According to PBE, GaBAl4N6 in Cm, #8 has an average nearest-neighbor distance around Ga (CN = 4) of 1.921 angstrom and an average nearest-neighbor distance around B (CN = 4) of 1.711 angstrom.
At the PBEsol level, GaBAl6N8 in Pm, #6 shows an average nearest-neighbor distance around Ga (CN = 4) of 1.923 angstrom and an average nearest-neighbor distance around B (CN = 4) of 1.706 angstrom.
According to PBEsol, AlGaP2O8 in C2, #5 has an average nearest-neighbor distance around Ga (CN = 4) of 1.827 angstrom and an average nearest-neighbor distance around Al (CN = 4) of 1.743 angstrom.